First-principles data

Formula & Case & Functional & Remark & Result \\
\hline
fragmentation of adsorbed CH₃OH into CH₃ and OH adspecies on Si-terminated Mo₅Si₃(110) & - & harmonic transition-state theory on optB88-vdW//rev-vdW-DF2 & the same calculation in rev-vdW-DF2 missed its lab check on barriers; a structure isn't fully relaxed & log10 of the forward rate constant in s⁻¹ (200 °C) 5.7; log10 of the forward rate constant in s⁻¹ (300 °C) 7.1; log10 of the forward rate constant in s⁻¹ (400 °C) 8.2; log10 of the backward rate constant in s⁻¹ (300 °C, per site at unit coverages) -5.7; log10 of the reaction probability per collision from the gas (300 °C) -4.2 \\
reaction Ru(acac)2(CO)2* → Ru(CH3C(O)CC(CH3)O)(acac)(CO)2* + H* on Al-terminated RuAl(100) precovered with 1.9 acac per nm² & 1.61 nm² cell, acac: acetylacetonate & harmonic transition-state theory on RPBE//rev-vdW-DF2 & an adsorbed state may be short-lived; may be too fast, as any rise to the separated fragments isn't counted & log10 of the forward rate constant in s⁻¹ (200 °C) 5.8; log10 of the forward rate constant in s⁻¹ (300 °C) 6.9; log10 of the forward rate constant in s⁻¹ (400 °C) 7.8 \\
reaction Ti(CH3CH(CH3)O)4* → Ti(CH3CH(CH3)O)3* + CH3CH(CH3)O* on Si-terminated C54-TiSi2(111) precovered with 2.8 CH3CH(CH3)O per nm² & A = 1.82 nm² & harmonic transition-state theory on r²SCAN+rVV10//rev-vdW-DF2 & the same calculation in rev-vdW-DF2 missed its lab check on clean surfaces' barriers; the surface itself rearranges; the search may have missed a lower arrangement of the layer; may be too fast, as any rise to the separated fragments isn't counted & log10 of the forward rate constant in s⁻¹ (200 °C) -4.1; log10 of the forward rate constant in s⁻¹ (300 °C) -1.8; log10 of the forward rate constant in s⁻¹ (400 °C) -0.1; log10 of the reaction probability per collision from the gas (300 °C, if the layer doesn't block it) -12.5 \\
reaction Hf(CpH)(NH2)Cl* → Hf(NH2)Cl* + CpH* on Hf/N-terminated HfN(100) & - & harmonic transition-state theory on r²SCAN+rVV10//rev-vdW-DF2 & the same calculation in rev-vdW-DF2 missed its lab check on barriers; the barrier may be too low, as DFT didn't follow the whole path & log10 of the forward rate constant in s⁻¹ (200 °C) -4.6; log10 of the forward rate constant in s⁻¹ (300 °C) -1.4; log10 of the forward rate constant in s⁻¹ (400 °C) 0.9; log10 of the backward rate constant in s⁻¹ (300 °C, per site at unit coverages) 1.5 \\
the reaction H2* → 2 H* on Ir(211) precovered with 1.8 CH2CHCH2 per nm² & 1.09 nm² cell & harmonic transition-state theory on r²SCAN+rVV10//rev-vdW-DF2 & the same calculation in rev-vdW-DF2 missed its lab check on clean surfaces' barriers; it may split as it lands; the saddle is mainly another motion than the bond's breaking & log10 of the forward rate constant in s⁻¹ (200 °C) 10.3; log10 of the forward rate constant in s⁻¹ (300 °C) 10.5; log10 of the forward rate constant in s⁻¹ (400 °C) 10.7 \\
the reaction Al(CH3)2Cl* → Al(CH3)2* + Cl* on Al/Ir-terminated IrAl(110) precovered with 7.8 Cl per nm² & 1.02 nm² cell & harmonic transition-state theory on RPBE//rev-vdW-DF2 & the surface itself rearranges; the layer rearranges into a higher form than its reference, and a lower one may exist; an adsorbed state may be short-lived; it may split as it lands; no saddle was found on the path; may be too fast, as any rise to the separated fragments isn't counted; the reactant is unbound in this method, so this means little & log10 of the forward rate constant in s⁻¹ (200 °C) 1.7; log10 of the forward rate constant in s⁻¹ (300 °C) 4.0; log10 of the forward rate constant in s⁻¹ (400 °C) 5.6 \\
reaction CoCp(CO)2* → CoCp(CO)* + CO* on Si-terminated CoSi2(111) precovered with 6.1 Co per nm² & A = 1.49 nm² & harmonic transition-state theory on optB88-vdW//rev-vdW-DF2 & the same calculation in rev-vdW-DF2 missed its lab check on clean surfaces' barriers; an adsorbed state may be short-lived; it may split as it lands; may be too fast, as any rise to the separated fragments isn't counted & log10 of the forward rate constant in s⁻¹ (200 °C) 11.1; log10 of the forward rate constant in s⁻¹ (300 °C) 11.5; log10 of the forward rate constant in s⁻¹ (400 °C) 11.7 \\
MoO₂Cl₂* → MoO₂Cl* + Cl* on Mo₃Si(110), Si-terminated, 3.7 N(CH₃)₂ nm⁻² precoverage & A = 1.35 nm² & harmonic transition-state theory on r²SCAN+rVV10//rev-vdW-DF2 & the same calculation in rev-vdW-DF2 missed its lab check on clean surfaces' barriers; the layer rearranges into a higher form than its reference, and a lower one may exist; the search may have missed a lower arrangement of the layer; may be too fast, as any rise to the separated fragments isn't counted & log10 of the forward rate constant in s⁻¹ (200 °C) 5.9; log10 of the forward rate constant in s⁻¹ (300 °C) 7.1; log10 of the forward rate constant in s⁻¹ (400 °C) 8.0; log10 of the reaction probability per collision from the gas (300 °C, if the layer doesn't block it) 0.0 \\
the reaction SiH3N(CH3)2* → N(CH3)2* + SiH3* on Ni/Si-terminated NiSi(111) precovered with 6.9 Cl per nm² & 1.16 nm² cell & harmonic transition-state theory on optB88-vdW//rev-vdW-DF2 & the same calculation in rev-vdW-DF2 missed its lab check on clean surfaces' barriers; the layer rearranges into a higher form than its reference, and a lower one may exist; only an estimate, as no saddle converged; may be too fast, as any rise to the separated fragments isn't counted & log10 of the forward rate constant in s⁻¹ (200 °C) -5.0; log10 of the forward rate constant in s⁻¹ (300 °C) -2.3; log10 of the forward rate constant in s⁻¹ (400 °C) -0.3; log10 of the reaction probability per collision from the gas (300 °C, if the layer doesn't block it) -13.3 \\
reaction Ru(chd)(CO)3* → Ru(chd)(CO)2* + CO* on Ru(0001) precovered with 3.8 CO per nm² & 1.59 nm² cell, chd: 1,3-cyclohexadiene & harmonic transition-state theory on optB88-vdW//rev-vdW-DF2 & the same calculation in rev-vdW-DF2 missed its lab check on clean surfaces' barriers; may be too fast, as any rise to the separated fragments isn't counted & log10 of the forward rate constant in s⁻¹ (200 °C) 12.9; log10 of the forward rate constant in s⁻¹ (300 °C) 13.0; log10 of the forward rate constant in s⁻¹ (400 °C) 13.1; log10 of the reaction probability per collision from the gas (300 °C, if the layer doesn't block it) 0.0 \\
reaction TiCpCl3* + SiH3* → TiCpCl2* + SiH3Cl* on Si/Ti-terminated Ti5Si3(0001) & - & harmonic transition-state theory on rev-vdW-DF2 & this method missed its lab check on barriers; the program warned about an electronic state & log10 of the forward rate constant in s⁻¹ (200 °C, per site at unit coverages) -10.1; log10 of the forward rate constant in s⁻¹ (300 °C, per site at unit coverages) -6.1; log10 of the forward rate constant in s⁻¹ (400 °C, per site at unit coverages) -3.3 \\
CCHCH₂CHCCHCH₂CO* + O* → CCHCH₂CHCCHCHCO* + OH* on Pt(111) & - & harmonic transition-state theory on optB88-vdW//rev-vdW-DF2 & the same calculation in rev-vdW-DF2 missed its lab check on barriers & log10 of the forward rate constant in s⁻¹ (200 °C, per site at unit coverages) 1.6; log10 of the forward rate constant in s⁻¹ (300 °C, per site at unit coverages) 3.6; log10 of the forward rate constant in s⁻¹ (400 °C, per site at unit coverages) 5.1; log10 of the backward rate constant in s⁻¹ (300 °C, per site at unit coverages) 2.5 \\